Computed values

At the ωB97M-V/SMD//B3LYP-D4 with no outer waters level, [Cd(CH2N5)(OH)(H2O)4] (solvent: water) (distorted octahedral, singlet, ligand bound by 1 ring N; ligand, in any protonation state: 5-aminotetrazolate) shows a WBI(Cd–N_ring) of 0.20, a Wiberg bond index (WBI) between Cd and the hydroxo ligand of 0.28 and a Cd–OH2 Wiberg bond index of 0.06. At the ωB97M-V/SMD//B3LYP-D4 level, the breaking of the Si-N bond in a cluster model of SiCN, SiF3-N(CH3)2, on reaction with F⁻ in the aqueous phase (3 further explicit waters, etchant at 1 mol/L, associative path) (remark: this method missed its lab check) shows a G(reactant complex) − G(separated reactants) at 25 °C of 39.7 kJ/mol, a ΔG of the first intermediate (adduct) vs. separated reactants at 25 °C of -12.2 kJ/mol, a Gibbs free energy of the second intermediate (adduct) relative to the separated reactants at 25 °C of 12.2 kJ/mol, a Gibbs energy ΔG at 25 °C of the third intermediate (an adduct) referenced to infinitely separated reactants of -79.6 kJ/mol, a G_rel of the 4th TS (Si–N bond-breaking step, 25 °C, separated reactants as reference) of -43.0 kJ/mol and a G_rel of the product complex (25 °C, reference: infinitely separated reactants) of -83.3 kJ/mol. According to RPBE//rev-vdW-DF2, (CH3)3CNH2(ads) on Br-precovered Mo(110) with an Br areal density of 5.3 × 10^14 cm⁻² (1.12 nm² cell) (remark: the same calculation in rev-vdW-DF2 missed its lab check on clean surfaces; the layer rearranges into a higher form than its reference, and a lower one may exist) has an adsorption energy (negative values indicate binding) of 0.29 eV and an E_ads − E_ads(clean surface), positive if weaker of 0.65 eV. At the HSE06 ΔSCF on r2SCAN geometries level, Al_Si-F_O in zircon (ZrSiO4) (charge 0, atom: O with 1 Al at 1.70 Å and 2 Zr at 2.05 to 2.22 Å, 1.7 Å from the defect) (remark: such values missed their lab check) shows an O 1s core-level shift relative to the perfect crystal of -0.76 eV. According to ωB97M-V/SMD//B3LYP-D4, the zirconium silicate model compound Si(OH)3-OZr(OH)3 undergoing Si–O cleavage by H3PO4 in aqueous medium (3 further explicit waters, etchant at 1 mol/L, associative path) (remark: this method missed its lab check; includes the metal's uptake of water; the metal may hold too few waters; forms with a further bridge, which can be much lower, were left out) has a G_rel of the product complex (25 °C, reference: infinitely separated reactants) of -33.6 kJ/mol. According to RPBE//rev-vdW-DF2, adsorbed SiH3N(CH3)2 on the mixed Co/Si-terminated (100) surface of CoSi with an ethylcyclopentadienyl (EtCp) precoverage of 1.9 per nm² (1.56 nm² cell) (remark: the same calculation in rev-vdW-DF2 missed its lab check on clean surfaces; an adsorbed state may be short-lived; it may split as it lands; the clean surface's cell may differ in width) has an E_ads − E_ads(clean surface), positive if weaker of 0.77 eV. According to ωB97X-D3(BJ), the gas-phase ligand exchange Ir(Me-amd)(CO)2 + SiH2Cl2 → IrCl(CO)2 + SiH2ClN(C(CH3)(NCH3))(CH3) (Me-amd: N,N'-dimethylacetamidinate) has a r_Ir–Cl (new bond in product 1) of 2.23 Å, a Mayer bond order of the new Ir-Cl bond in the first product of 0.98, an Ir Hirshfeld charge (first product) of 0.11 e, an interatomic distance R(Si-N) of the newly created bond in the second product of 1.79 Å, a Mayer's bond order for the new silicon-nitrogen bond in the second-listed product of 1.37 and a Hirshfeld charge on Si in the second product of 0.33 e. At the rev-vdW-DF2 level, SiCl3I on (010)-oriented NiSi with a mixed Ni/Si terminating layer (crystal axes chosen so that b < a < c) shows a ΔZPE of adsorption of 0.01 eV, a q_Bader(ads) of 0.00 e, a ΔΦ (after minus before adsorption) at one adsorbate per 1.16 nm² of -0.37 eV and a harmonic ν_max of the adsorbate of 578 cm⁻¹. According to r2SCAN+rVV10, a Si dangling bond (backed by two Si and one Ge, a centre of the Pb family) near the interface of SiO2 on Si0.75Ge0.25(001) strained to Si (0.9 Å into the Si0.75Ge0.25 from interface 1, total charge 0, reaction: Si• + HF → Si-F + H) (remark: one path at one site in one model; not checked against measurements) has a reaction energy ΔEr with non-interacting reactants and non-interacting products of 0.18 eV. At the HSE06 level, Be and Zr co-doped wurtzite GaN (25% and 25% of cation sites, respectively) (stress-free, one quasi-random Ga24Be12Zr12N48 cell) (remark: the same calculation in r2SCAN+rVV10 missed its lab check) shows an εxx^∞ (x ⊥ c) of 5.71 and an ε∞ parallel to c of 5.83. At the LAK on r2SCAN geometries level, a Ga atom (bonded to 5 O; 3.05 Å from the defect) at interstitial H (charge -1; as H on metal; nearest metals Zn at 1.6 Å, Ga at 1.9 Å, Ga at 2.9 Å, Ga at 2.9 Å and Ga at 3.0 Å) in amorphous Ga-Zn oxide (Ga:Zn = 2:1) (remark: such values missed their lab check; a learned potential made the glass; usually not the lowest form at this charge) shows a ⁷¹Ga C_Q of -5.4 MHz. According to ωB97M-V/SMD//B3LYP-D4 with no outer waters, the aqueous conversion of [Zr(C4H5NO4)(OH)2(H2O)2] (distorted pentagonal bipyramidal, singlet, ligand bound by 1 amine N and 2 carboxyl O) to [Zr(C4H6NO4)(OH)3(H2O)2] (octahedral, singlet, ligand bound by 1 carboxyl O, protonated at amine N) (balanced by liquid water; ligand, in any protonation state: L-aspartate) (remark: not checked against measurements) has a standard free energy change ΔG° at 25 °C of 17.9 kJ/mol. According to LAK on r2SCAN geometries, an O atom (bonded to 3 Ga at 1.87 to 1.92 Å) in amorphous indium-gallium oxide (1:5 In:Ga) (defect-free, quenched sample 7) (remark: such values missed their lab check; a learned potential made the glass) has an oxygen-17 quadrupolar coupling C_Q of 5.28 MHz. At the optB88-vdW//rev-vdW-DF2 level, Ti(N(CH3)2)2Cl2 adsorbed on Al-terminated γ-TiAl(110) precovered with 5.8 C2H5 per nm² (1.37 nm² cell) (remark: the same calculation in rev-vdW-DF2 missed its lab check on clean surfaces; the surface itself rearranges; may include a further rebuilding of the surface) shows an adsorption energy (negative values indicate binding) of -0.81 eV. At the LAK on r2SCAN geometries level, an O atom (neighbours Ga at 1.94 Å (which has 5 O), Zn at 2.14 Å (5 O), In at 2.17 Å (5 O), In at 2.49 Å (3 O); 3.24 Å from the defect) at an O vacancy with one H 2.7 Å away (charge 0; as H on metal; the missing O was bonded to 1 In, 1 Ga and 1 Zn; the metals nearest to the vacant site are In at 2.0 Å, Zn at 2.1 Å, Zn at 2.3 Å, Zn at 3.1 Å and In at 3.2 Å) in amorphous InGaZnO4 (remark: a learned potential made the glass; the structure isn't a minimum in HSE06; it may ionize in a larger cell; this form is never the stable one in HSE06) shows a l = 0 component of the spin population in the atom's PAW augmentation sphere of 0.005 electrons and a p component of the local spin magnetization in the PAW sphere of 0.035 electrons. At the r2SCAN with HSE06 band edges + a hydrogenic model with r2SCAN's band mass level, P_Sn in inverse spinel zinc orthostannate (space group #91) (remark: the host's gap may be too narrow; this method missed its lab check) shows a (+/0) defect level above the top of the valence band of 3.24 eV and a (+/0) defect level below the bottom of the conduction band of 0.03 eV. At the ωB97M-V//ωB97X-D3(BJ) level, the protonolysis reaction PtH(CH3)(CO)2(g) + H2(g) → PtH2(CO)2(g) + CH4(g) (remark: this method missed its lab check on transition metals' reaction enthalpies) shows a ΔH of reaction at 298 K of -68.2 kJ/mol, a ΔG_rxn (100 °C, 1 bar) of -73.4 kJ/mol, a ΔG_rxn (200 °C, 1 bar) of -74.8 kJ/mol, a ΔG_rxn (300 °C, 1 bar) of -75.9 kJ/mol and a ΔG_rxn (400 °C, 1 bar) of -76.8 kJ/mol. According to harmonic transition-state theory on optB88-vdW//rev-vdW-DF2, cleavage of the bond between Al and CH3CH(CH2)CH3 in CpAl(CH3CH(CH2)CH3)2* yielding CpAl(CH3CH(CH2)CH3)* + CH3CH(CH2)CH3* on the Al/Rh-terminated RhAl(110) slab (remark: the same calculation in rev-vdW-DF2 missed its lab check on barriers; an adsorbate's ring lies on the surface, and has nearly left its metal) has a log10 kf(200 °C) in s⁻¹ of 6.0, a log10 kf(300 °C) in s⁻¹ of 7.0, a log10 kf(400 °C) in s⁻¹ of 7.8 and a log10 of the reverse rate coefficient in s⁻¹ per surface site at 300 °C, for unit coverages of the reacting species of 6.0. According to BEEF-vdW on rev-vdW-DF2 geometries, an ordered monolayer of the carboxylic acid C12H24O2 (R-COOH → RCOO* + ½ H2, R = undecyl) on Au(111) (clean surface) (remark: this kind of calculation missed its lab check; without the herringbone reconstruction) has a surface coverage that minimizes the energy per molecule (out of 3.92, 4.58 and 5.49) of 4.58 molecules/nm². At the PBEsol on HSE06 geometries level, La_Hf-P_Si in tetragonal HfSiO4 (hafnium orthosilicate) (space group #141) (charge +1, spin 1/2, about C2v symmetry, nucleus: Si with 4 O at 1.61 to 1.62 Å, 1.62 Å from the atom with the most spin) (remark: not a gapped ground state in this method) shows a Voronoi spin population of the atom of -0.004 electrons. At the optB86b-vdW on r2SCAN geometries level, vacancy-mediated migration of Cu in orthorhombic ZrSi2 (zirconium disilicide) (space group #63) (on Si's site, paired with a vacancy of Si, axes c < a < b, rich limits set by the pure elements or spontaneous vacancies, ignoring other compounds) (remark: the same calculation in r2SCAN missed its lab check; diffusion in real samples may be far faster) shows an activation energy of diffusion with equilibrium vacancies, Zr-rich of 1.40 eV and an activation energy of diffusion with equilibrium vacancies, Si-rich of 2.40 eV. At the PBEsol on rescaled r2SCAN geometries level, one carbon atom introduced into the amorphous Ta50C25N25 structure (mean over cells, without zero-point energy) (remark: not checked against measurements; a most stable site has a host atom moved to another place, and a lower one may have been missed; one hop may have a higher saddle; exchange with the host's own atoms wasn't searched, and may be easier; for H in metallic glasses such barriers are mostly above the measured ones; a learned potential made the glass) shows a diffusion activation energy of 3.10 eV. According to LAK on r2SCAN geometries, an O atom (bonded to 1 In and 3 Zn; 2.90 Å from the defect) at an O vacancy (charge +2; the missing O was bonded to 1 In and 3 Zn; nearest metals Zn at 2.5 Å, In at 2.8 Å, Zn at 2.9 Å, Zn at 3.0 Å and Zn at 3.1 Å) in amorphous indium-zinc oxide (1:2 In:Zn) (remark: such values missed their lab check; a learned potential made the glass; the sign means little, as η is near 1) has an oxygen-17 quadrupolar coupling C_Q of -2.34 MHz. According to RPBE//r2SCAN+rVV10, a rearranged form of amorphous HfO2 with F, after adsorbing 6.7 HF per nm² (1.20 nm² cell) (remark: a rebuilt layer, which a real surface needn't reach; one patch of a glass that a learned potential made) has a shift of the vacuum level from the unmodified surface, relative to the potential deep in the slab of -0.32 eV.